Simulation summary

HSE predicts that F$_{\mathrm{O}}$ in ceria (cerium(IV) oxide) has a nearest-neighbor F-Ce distance (charge state +1) of 2.47 Å, a F displacement from the ideal lattice site, charge state +1 of 0.00 Å, a nearest-neighbor F-Ce distance (charge state 0) of 2.46 Å and a F displacement from the ideal lattice site, charge state 0 of 0.03 Å.